{"compound": "La1 O6 Sb1 Si1", "space_group": "P-6c2", "method": "r2SCAN meta-GGA", "bulk elastic modulus [GPa]": 165}
{"compound": "Ag2 As1 Bi1 Ni2 O12 V2", "space_group": "I41/acd", "method": "r2SCAN+U", "mass density [g cm⁻³]": 6.22, "energy relative to competing phases [meV atom⁻¹]": 32}
{"compound": "Cs2 Ge2 Te5(110) surface", "space_group": "C2/c", "method": "r2SCAN+rVV10", "surface formation energy [J m⁻²]": 0.2}
{"compound": "Tl4MgNb2O8", "space_group": "P-31m", "method": "r2SCAN meta-GGA", "calculated Kane parameter Ep for the transition across the lowest direct bandgap [eV]": 0.54}
{"compound": "Hg1 Mg2", "space_group": "I4/mmm", "method": "r2SCAN meta-GGA", "mass density [g cm⁻³]": 6.65, "energy relative to competing phases [meV atom⁻¹]": 63, "E_coh per atom [eV/atom]": 1.46, "DOS at the Fermi level [per eV per atom]": 0.24}
{"compound": "Sc3 Se5 Y2", "space_group": "R-3m", "method": "phonons alone in r2SCAN, at 300 K", "electron λ_mfp (300 K, r2SCAN) [nm]": 2.0}
{"compound": "Nb4 O8 Sr3 Te1", "space_group": "P21/m", "method": "HSE06 hybrid DFT", "calculated band gap Eg [eV]": 1.8}
{"compound": "F1 N1 Sn2 Sr6", "space_group": "Fm-3m", "method": "r2SCAN+rVV10", "formation enthalpy [eV/atom]": -1.4}
{"compound": "Re1 S4 Tc1 Tl2", "space_group": "P1", "system": "temperature: 300", "method": "self-consistent phonons (a learned potential corrected by r2SCAN+rVV10, on DFT's structure as the potential relaxed it when warm)", "SCPH lowest static phonon frequency of the superlattice at 300 K with an interatomic potential corrected to the r2SCAN level [cm^-1]": -7, "static ω of the softest cell-doubling phonon (T = 300 K, SCPH, r²SCAN-corrected ML potential) [cm^-1]": -7, "lowest static optical phonon frequency at Γ (SCPH, r²SCAN-corrected potential, 300 K) [cm^-1]": 9, "static frequency of the lowest zone-center optical phonon, if polar, at 300 K (SCPH, r2SCAN-corrected potential) [cm^-1]": 9, "anharmonicity measure σ at 300 K from SCPH with an r2SCAN+rVV10-corrected potential": 0.20, "SCPH atomic volume at 300 K using an r2SCAN-corrected potential [Å³ per atom]": 23.98}
{"compound": "Cs4Mg3Br4Cl6", "space_group": "Cmce", "system": "temperature: 300", "method": "Boltzmann equation in r2SCAN", "directionally averaged lattice contribution to the thermal conductivity at 300 K (DFT, r2SCAN) [W/mK]": 0.35, "lattice thermal conductivity along the least conductive direction at 300 K (BTE, r2SCAN) [W/mK]": 0.27, "ratio of maximum to minimum directional lattice thermal conductivity at 300 K from the Boltzmann transport equation with the r2SCAN functional": 1.50, "average phonon linewidth-to-frequency ratio at 300 K from the Boltzmann transport equation with r2SCAN [%]": 6.90, "r2SCAN BTE coherent share of κ_lat at 300 K [%]": 47.81}
{"compound": "Ga2 In7 Ni9", "space_group": "P-62m", "method": "r2SCAN meta-GGA", "atomic volume [Å³ per atom]": 16}
{"compound": "Bi2O3", "space_group": "I-43d", "method": "r2SCAN meta-GGA", "total magnetic moment per atom [Bohr magnetons per atom]": 0.0}
{"compound": "YBeSi2", "space_group": "Cmcm", "system": "(110) surface", "method": "r2SCAN+rVV10", "surface formation energy [J m⁻²]": 1.2}
{"compound": "Mg1 O2 Sr1", "space_group": "Pnma", "method": "DD-RSH-CAM with spin-orbit coupling", "calculated band gap Eg [eV]": 6.9}
{"compound": "Ag1 Ca2 Ni2 O12 V3", "space_group": "P21/c", "method": "r2SCAN+U", "total magnetic moment per atom [Bohr magnetons per atom]": 0.0}
{"compound": "Bi1 I1 Sr2", "space_group": "Fd-3m", "system": "temperature: 900, bands: hse06, carriers: electrons, doping: 19", "method": "derived from AMSET without the carriers' screening of phonons (r2SCAN's bands fitted to HSE06's, with spin-orbit coupling), and from the phonons' Boltzmann equation (r2SCAN+rVV10)", "figure of merit zT at 900 K and optimal electron doping, with κl scaled from its 300 K value": 1.09}